First-principles data

Pd2Pt3B2 (palladium platinum boride) [#12]
functional: r²SCAN
4d-projected electron count per Pd site in the occupied bands: 9.2
band center ε_4d − EF of occupied Pd states: -3.19 eV
5d-projected electron count per Pt site in the occupied bands: 8.9
band center ε_5d − EF of occupied Pt states: -3.91 eV
2p-projected electron count per B site in the occupied bands: 2.4
band center ε_2p − EF of occupied B states: -5.57 eV

PdPTe [#60]
functional: r2SCAN with spin–orbit coupling
hole-band spin splitting: 0.00 meV
linear-in-k valence-band spin-splitting parameter: 0.00 eV Å
spin-splitting energy ΔE (CB): 0.00 meV
SOC-induced spin-splitting parameter α (conduction band): 0.00 eV Å

intermetallic CaIr3Sn7 [#167]
functional: r²SCAN
interband contribution to ε2 at 3 eV: 19
interband contribution to ε2 at 5 eV: 12

intermetallic Mg2PdAl6 [#164]
functional: r²SCAN
remark: metallic, and in good metals electrons carry most of the heat
B/G ratio: 3.87
longitudinal wave speed cL: 5.81 km/s
transverse speed of sound: 2.55 km/s
mean sound velocity vm: 2.87 km/s
θD: 327 K
minimum lattice thermal conductivity: 0.89 W/m·K

K2CeSnTe4 (potassium cerium tin telluride) [#10]
functional: r2SCAN+rVV10
net magnetic moment μ: 0.12 μB/atom

TiNbB2 [Amm2]
functional: r²SCAN
enthalpy of formation: -0.88 eV/atom

MgPtAu2 [I-4m2]
functional: r²SCAN
interband contribution to ε2 at 3 eV: 10
interband contribution to ε2 at 5 eV: 5.3

La2BaTeO7 [#14]
functional: r2SCAN with spin–orbit coupling
hole-band spin splitting: 0.00 meV
linear-in-k valence-band spin-splitting parameter: 0.00 eV Å
spin-splitting energy ΔE (CB): 0.00 meV
SOC-induced spin-splitting parameter α (conduction band): 0.00 eV Å

ScNi2B2 (scandium nickel boride) [#15]
functional: r²SCAN
electric field gradient (EFG) Vzz at scandium nuclei: 3.33 ×10²¹ V/m²
Sc quadrupolar asymmetry parameter ηQ: 0.27
Sc NQCC (absolute value): 17.7 MHz
highest Sc NQR frequency: 3.76 MHz
electric field gradient (EFG) Vzz at nickel nuclei: -2.39 ×10²¹ V/m²
Ni quadrupolar asymmetry parameter ηQ: 1

Ba2Ir7O18 (barium iridium oxide) [#2]
functional: r²SCAN
B/G ratio: 2.04
longitudinal wave speed cL: 5.00 km/s
transverse speed of sound: 2.73 km/s
mean sound velocity vm: 3.04 km/s
θD: 394 K
minimum lattice thermal conductivity: 1.1 W/m·K

intermetallic Y2Cu6Zn [#164]
functional: r²SCAN
DOS at the Fermi level: 0.49 per eV per atom

NaBa4Bi3O (sodium barium bismuth oxide) [#140]
functional: r2SCAN+rVV10
electric field gradient (EFG) Vzz at sodium nuclei: 0.96 ×10²¹ V/m²
Na quadrupolar asymmetry parameter ηQ: 0.00
Na NQCC (absolute value): 2.40 MHz
highest Na NQR frequency: 1.20 MHz
electric field gradient (EFG) Vzz at barium nuclei: -9.14 ×10²¹ V/m²
Ba quadrupolar asymmetry parameter ηQ: 0.92